{"compound": "PdTi7Si16O48", "space_group": "P2", "method": "r²SCANh", "computed E_g (with SOC) [eV]": 3.20, "crystallographic density D_x [g/cc]": 3.33, "signed distance to the hull of all other phases (positive above) [meV/atom]": 41}
{"compound": "Zn4PS2Br", "space_group": "Pmn21", "method": "HSE06", "computed band gap [eV]": 2.9}
{"compound": "Cu7ZnTa7TcN16", "space_group": "C2/m", "method": "r2SCAN", "remark": "the magnetic order is undecided", "largest atom-resolved magnetic moment [μ_B]": 1.66, "volume magnetization μ_0M [T]": 0.09, "FM stabilisation energy against the most favourable competing order [meV per magnetic atom]": -9}
{"compound": "LuScCl6", "space_group": "R-3", "method": "HSE06", "computed band gap [eV]": 5.1}